vdW-DF3-opt1 gives HfTa₃C₂As₂ (P3m1) an electronic DOS in a window of about ±0.2 eV centered on the Fermi energy of 0.247 states/eV per atom.
DFT-PBEsol predicts that TiW₃N₄ (P6̄m2) has an electronic DOS in a window of about ±0.2 eV centered on the Fermi energy of 0.387 states/eV per atom.
DFT (r2SCAN) gives SrLa (P-6m2) an electronic DOS in a window of about ±0.2 eV centered on the Fermi energy of 1.679 states/eV per atom, a mean Fermi speed of 2.314 10⁵ m/s, a ħω_p (directional average) of 2.496 eV, an ab-plane unscreened plasma frequency of 2.097 eV, a c-axis Drude plasma frequency of 3.147 eV and a direction-averaged resistivity scaling figure of merit (ρ_0λ) of 20.18 10⁻¹⁶ Ω m².
LDA (VWN) gives TiPtZn (P4/nmm) an electronic DOS in a window of about ±0.2 eV centered on the Fermi energy of 0.649 states/eV per atom.